Q: What does r²SCAN give for KIBr (space group Cm)?
A: The heat of formation is -1.36 eV atom⁻¹.